Calculated properties

When InAs (F-43m) with Te on 3.12% of the As sites (5.6×10²⁰ cm⁻³) (periodic array of neutral dopants, at the undoped r2SCAN+rVV10 lattice, no spin-orbit coupling) is calculated with r2SCAN meta-GGA (remark: not checked against measurements; the sampled k-points may miss some valleys), the Fermi level above the conduction band edge (undoped host with as many electrons in jellium) is 1.312 eV. When the fluorine-vacancy pair (F_O–Vac_O) in monoclinic hafnium oxide (P2_1/c, #14) (charge 0, spin 1/2, on the O site with 4 Hf at a mean 2.20 Å and the O site with 3 Hf at a mean 2.08 Å, about C1 symmetry, nucleus: O with 4 Hf at 2.11 to 2.25 Å, 3.92 Å from the atom with the most spin) is calculated with r²SCAN on HSE06 geometries (remark: in a test radical the isotropic part was over 25% off the all-electron value), the isotropic ¹⁷O hyperfine coupling a is -8.68 MHz and the axial ¹⁷O hyperfine coupling b (A∥ = a + 2b) is -3.67 MHz. We ran r2SCAN meta-GGA on an O atom (bonded to 2 Ga and 1 Zn; 2.62 Å from the defect) at an O vacancy (charge 0; the missing O was bonded to 2 In and 1 Ga; nearest metals Ga at 1.4 Å, In at 1.8 Å, In at 2.3 Å, Zn at 2.7 Å and Zn at 3.4 Å) in amorphous phase of In-Ga-Zn-O with 4:2:3 cation stoichiometry (remark: such values missed their lab check; a learned potential made the glass) and found that its quadrupole coupling C_Q of ¹⁷O is 3.06 MHz and its field-gradient asymmetry η is 0.73. We ran r²SCAN+rVV10 on ZrO2 in the polar orthorhombic Pca2₁ phase with Sr on 6.25% of the cation sublattice, layered by filling adjacent cation planes ⊥ b in turn, and charge-compensating vacancies on 3.12% of O sites (stress: 0, cell: Zr30Sr2O62, polarization reversal path: lowest found without constraints, formula units switched: 32) (remark: not checked against measurements) and found that its switching barrier is 48.5 meV per formula unit. When the gas-phase dissociative electron attachment e⁻ + SiH2(C2H4) → SiH2⁻ + C2H4 is calculated with r²SCAN-D4//ωB97X-D3(BJ) (remark: not checked against measurements), the thermochemical threshold energy at 0 K is 0.82 eV. We ran r²SCAN+rVV10//rev-vdW-DF2 on N(CH3)3-covered Pt(111) (in-plane cell area 1.29 nm²) and found that its mean adsorption energy per adsorbate (negative if bound) (0.8 per nm²) is -1.71 eV, its mean adsorption energy per adsorbate (negative if bound) (1.6 per nm²) is -1.55 eV, its mean adsorption energy per adsorbate (negative if bound) (2.3 per nm²) is -1.43 eV and its mean adsorption energy per adsorbate (negative if bound) (3.1 per nm²) is -1.20 eV. When an O atom (bonded to 4 In; 3.84 Å from the defect) at an O vacancy holding two H (charge +2; as one H on metal and a hydroxyl; the missing O was bonded to 3 In; nearest metals In at 1.8 Å, In at 2.2 Å, In at 2.3 Å, In at 3.7 Å and In at 3.7 Å) in In-Ga-O in the amorphous phase (In:Ga at. ratio 3:1) is calculated with r2SCAN meta-GGA (remark: not checked against measurements; a learned potential made the glass; without the cell's charged background, about 0.2 eV higher per unit of positive charge; with the core hole its sign may differ), the initial-state O 1s binding-energy shift (relative to its element's mean in the defect-free film) is 0.39 eV and the initial-state O 1s binding-energy shift (relative to the same atom without the defect) is 0.27 eV. We ran HSE06 hybrid DFT on orthorhombic Rh3La2Si5 (Ibam, #72) (after r2SCAN structural relaxation, unit cell with c < a < b) and found that its ballistic conductance per area (across the (111) plane) is 0.324 ×10¹⁵ S/m². We ran r²SCAN+rVV10 on one Fe atom on free-standing monolayer 1T-PtSe2 with one Pt vacancy (at the transition state for passing through) and found that its height above the sheet's mid-plane is -1.08 Å, its Bader charge of Fe is 0.81 e, its Hirshfeld moment of Fe is 3.21 μB, its net spin moment is 2 μB, its shortest Fe-Se distance is 2.33 Å and its shortest Fe-Pt distance is 2.54 Å. When hexagonal Nb3SnS6 (P6_3/mcm, #193) (structure optimized with r2SCAN) is calculated with LAK, the product ρλ of resistivity and mean free path (constant mean free path, along a) is 25.8 ×10⁻¹⁶ Ω m², the product ρλ of resistivity and mean free path (constant mean free path, along c) is 654 ×10⁻¹⁶ Ω m² and the product ρλ of resistivity and mean free path (constant mean free path, from the conductivity's mean over directions) is 38.0 ×10⁻¹⁶ Ω m². We ran harmonic transition-state theory on optB88-vdW//rev-vdW-DF2 on the reaction Ti(N(CH3)2)Cl* → Ti(N(CH3)2)* + Cl* on Al-terminated γ-TiAl(110) (remark: the same calculation in rev-vdW-DF2 missed its lab check on barriers) and found that its log10 of the forward rate constant in s⁻¹ (200 °C) is 1.9, its log10 of the forward rate constant in s⁻¹ (300 °C) is 3.7, its log10 of the forward rate constant in s⁻¹ (400 °C) is 5.0 and its log10 of the backward rate constant in s⁻¹ (300 °C, per site at unit coverages) is 12.7. We ran rev-vdW-DF2//r²SCAN+rVV10 on the reaction O-H* + Ru(tmm)(CO)3 → O-Ru(CO)3(tmm·H)* (Ru(tmm)(CO)3 = tricarbonyl(trimethylenemethane)ruthenium) at a full inhibitor layer of (tert-butyl)(dimethylamino)dimethylsilane (bound by SiMe2(tBu)(NMe2) + H* → SiC6H15* + C2H7N; 2.1 per nm²) on amorphous SiO2 with 4.1 OH/nm² (A = 1.45 nm² per cell) (remark: not checked against measurements; one patch of a glass that a learned potential made; the slab has a lower form) and found that its reaction energy (from the separated reactants to the adsorbed products) is 0.50 eV. We ran DFT (PBEsol) on the band of the bend of CH bonded to three Si (2 modes per cell) at the reacting site before the step H* + H* → H2(g) (at an atom of a step's edge and the lower terrace's nearest (C-H and Si-H); with very narrow terraces) on H-passivated 4H-SiC(0001) with single-bilayer steps (in-plane cell area of 2.6 nm²) (remark: not checked against measurements) and found that its infrared intensity (per cell, field normal to the surface) is 12 km/mol. We ran RPBE on r²SCAN+rVV10 geometries on one niobium atom on free-standing graphene with a single carbon vacancy whose 3 rim atoms are replaced by nitrogen (remark: not checked against measurements; the saddle is unconfirmed; leaving the opening costs more) and found that its barrier to pass through the sheet from where it lands is 2.62 eV. We ran LAK with a full core hole on r²SCAN geometries on an O atom (neighbours In at 2.11 Å (which has 5 O), In at 2.13 Å (6 O), In at 2.22 Å (5 O)) in amorphous In-Zn oxide (In:Zn = 1:1) (defect-free, quenched sample 4, 1 eV broadening, energy scale calibrated to ZnO's measured peak) (remark: not checked against measurements; a learned potential made the glass) and found that its peak cross-section of the O K-edge absorption (1st of 4 peaks) is 1.05 Mb, its peak cross-section of the O K-edge absorption (2nd of 4 peaks) is 0.73 Mb, its peak cross-section of the O K-edge absorption (3rd of 4 peaks) is 0.56 Mb and its peak cross-section of the O K-edge absorption (4th of 4 peaks) is 0.36 Mb. We ran harmonic transition-state theory on RPBE//rev-vdW-DF2 on the surface reaction Al(CH3)2Cl_ads → Al(CH3)2_ads + Cl_ads on single-crystal Ni(111) (remark: a bond is so stretched that an adsorbate may be little more than its pieces; a pose with a barely broken bond is lower; the path may not begin at the reactant's pose; it probably has a faster way to split) and found that its log10 of the forward rate constant in s⁻¹ (200 °C) is 12.4, its log10 of the forward rate constant in s⁻¹ (300 °C) is 12.3 and its log10 of the forward rate constant in s⁻¹ (400 °C) is 12.3. We ran ωB97M-V//ωB97X-D3(BJ) on the gas-phase dissociative electron attachment e⁻ + Ti(NH2)2(NMe2)2 → Ti(NH2)(NMe2)2⁻ + NH2 (remark: not checked against measurements; a ground state's spin is unsure) and found that its thermochemical threshold energy at 0 K is 3.69 eV. We ran r²SCAN+rVV10 on r²SCAN geometries on Ca interstitial in a-Ta2O5 (midgap Fermi level) (remark: not checked against measurements; a learned potential made the glass) and found that its most stable charge state is 2 e. When an O atom (bonded to 3 Ga; 3.51 Å from the defect) at interstitial H (charge -1; as H on metal; nearest metals Zn at 1.6 Å, Ga at 2.2 Å, Ga at 2.4 Å, Ga at 2.9 Å and Ga at 3.0 Å) in Ga-Zn-O in the amorphous phase (Ga:Zn at. ratio 1:1) is calculated with r2SCAN meta-GGA (remark: such values missed their lab check; a learned potential made the glass; usually not the lowest form at this charge), the quadrupole coupling C_Q of ¹⁷O is 4.16 MHz and the field-gradient asymmetry η is 0.54. When CoCp(CO)2 adsorbed on amorphous Al2O3 with 7.2 F per nm² (non-dissociative adsorption, θ = 0.90 nm⁻²) is calculated with rev-vdW-DF2//r²SCAN+rVV10 (remark: not checked against measurements; one small patch, and a learned potential made the glass; the surface is metastable, as it has a lower form; a bond of the surface opens), the adsorption energy (negative if bound) is -1.15 eV. When the wet-chemical oxidation of the silicon–germanium bond in SiH2(GeH3)–GeH3 (SiGe cluster model) by aqueous peracetic acid (explicit solvation by 3 extra H2O, etchant conc. 1 M, nonconcerted oxidation, alternate mechanism to the lowest found) is calculated with LC-ωPBE-D3(BJ)/SMD//B3LYP-D4 (remark: this method missed its lab check; ωB97M-V's barriers for Ge and SiGe are far above those from measured etch rates), the Gibbs energy barrier at 25 °C (largest rise from the reactants or any minimum reached first) is 140.2 kJ/mol. We ran transition-state theory on r²SCAN+rVV10 on the reaction NH3(g) → NH2* + H* (dissociative adsorption; NH2 goes to the In atom and H to the N atom) at two bonded surface atoms (bare In and bare N) on clean InN(10-10) surface (A = 1.61 nm² per surface cell) (remark: this method missed its lab check on barriers) and found that its log10 of the rate constant of crossing the barrier in s⁻¹ (from the adsorbed state, 400 °C) is 8.2, its log10 of the rate constant of crossing the barrier in s⁻¹ (from the adsorbed state, 550 °C) is 9.1 and its log10 of the rate constant of crossing the barrier in s⁻¹ (from the adsorbed state, 700 °C) is 9.8. We ran RPBE + defect scattering theory on a calcium self-interstitial in tetragonal CaAl4 (I4/mmm, #139) (remark: not checked against measurements; less reliable, as a host atom has left its site) and found that its residual resistivity in the dilute limit (averaged over directions) is 24.4 μΩ cm per at.%. We ran r²SCAN on r²SCAN+rVV10 geometries on a surface Cu atom (bonded to 8 Cu, and to N of the adsorbate; 0.1 Å above the adsorbate-free surface's top heavy atom) beside intact adsorbed pyridine on clean Cu(100) (adsorbate coverage of 0.99 per nm²) and found that its Bader charge of Cu (ground state) is 0.20 e and its Bader charge of Cu (with the core hole, counting its charge) is 0.68 e. When the (11-26) TB in WC-type MoP is calculated with DFT (PBEsol) (remark: not checked against measurements), the work of separation is 3.49 J/m². When a C atom (bonded to 3 H and C; one of 3 alike) of intact adsorbed (2,4-dimethylpentadienyl)(ethylcyclopentadienyl)ruthenium on clean Ru(0001) (adsorbate coverage of 0.99 per nm²) is calculated with RPBE ΔSCF on r²SCAN+rVV10 geometries (remark: its lab check passed, but had no case like this; partly dissociated, with a bond stretched by over 18%), the core-level C 1s binding energy (from the Fermi level, calibrated to one measured line) is 285.03 eV. We ran r²SCAN+rVV10 on the reaction N-H* + Si(OEt)4 → N-Si(OEt)3* + EtOH (first ligand exchange) on β-Si3N4(0001) with mixed NH2 (6.0 per nm²) and NH (6.0 per nm²) termination (A = 1.50 nm² per surface cell) and found that its Bader charge of the reacting N atom at the transition state is -1.87 e, its Bader charge of the reacting H atom at the transition state is 0.54 e, its Bader charge of the reacting Si atom at the transition state is 3.28 e and its Bader charge of the reacting O atom at the transition state is -1.24 e. When an O atom (neighbours Ga at 1.86 Å (which has 4 O), Zn at 2.06 Å (4 O), In at 2.12 Å (3 O), In at 2.38 Å (6 O); 4.01 Å from the defect) at an O vacancy holding one H (charge 0; as H on metal; the missing O was bonded to 3 In; nearest metals In at 2.0 Å, In at 2.2 Å, In at 2.4 Å, Zn at 3.4 Å and Zn at 3.5 Å) in amorphous phase of In-Ga-Zn-O with 3:1:2 cation stoichiometry is calculated with HSE06 on r²SCAN geometries (remark: a learned potential made the glass; it may ionize in a larger cell; this form is never the stable one in HSE06), the net s spin on the atom (in its PAW sphere) is 0.013 electrons and the net p spin on the atom (in its PAW sphere) is 0.052 electrons. When the 180° domain wall on (10-10) in R3c LiNbO3 (the X wall, at +1% biaxial strain across the polar axis) is calculated with r²SCAN+rVV10 (remark: not checked against measurements; the cell's two walls differ), the wall energy is 189.9 mJ/m², the barrier for the whole wall to move one step is 19.9 mJ/m² and the field that removes the barrier for the whole wall to move at 0 K is 2.9 MV/cm. When the reaction Ti(N(CH3)2)2Cl2* → Ti(N(CH3)2)2Cl* + Cl* on Si-terminated C54-TiSi2(111) is calculated with harmonic transition-state theory on RPBE//rev-vdW-DF2, the log10 of the backward rate constant in s⁻¹ (300 °C, per site at unit coverages) is 6.6 and the log10 of the reaction probability per collision from the gas (300 °C) is -18.5. We ran harmonic transition-state theory on optB88-vdW//rev-vdW-DF2 on the dissociation of adsorbed Hf(N(CH3)2)4 into adsorbed Hf(N(CH3)2)3 and N(CH3)2 on Hf/N-terminated HfN(100) (remark: the same calculation in rev-vdW-DF2 missed its lab check on barriers; the program warned about an electronic state) and found that its log10 of the forward rate constant in s⁻¹ (200 °C) is 6.8, its log10 of the forward rate constant in s⁻¹ (300 °C) is 7.9, its log10 of the forward rate constant in s⁻¹ (400 °C) is 8.7, its log10 of the backward rate constant in s⁻¹ (300 °C, per site at unit coverages) is 3.2 and its log10 of the reaction probability per collision from the gas (300 °C) is 0.0. We ran PW6B95-D3(BJ)//ωB97X-D3(BJ) on the gas-phase reaction Hf(CH3)2Cp2 + HOSiH2OSiH2OH → Hf(OSiH2OSiH2OH)(CH3)2Cp + CpH (second reactant: a molecular model of a pair of neighbouring silanols; surface modeled: silica) (remark: not checked against measurements; the new group bends back onto the metal, which a surface may not allow) and found that its reaction enthalpy at 298 K is -11.6 kJ/mol.